Computed values

compound  case  method  remark  A_iso(¹³⁹La) [MHz]  lanthanum-139 axial hyperfine parameter b (with A∥ = a + 2b) [MHz]
A-La2O3  Ni_La, charge -2, spin 1/2, about C1 symmetry, nucleus: La with 7 O at 2.37 to 2.75 Å, 4.63 Å from the atom with the most spin  r²SCAN on HSE06 geometries  hardly checked against measurements for such a metal; the isotropic part lacks core polarization  17.8  2.71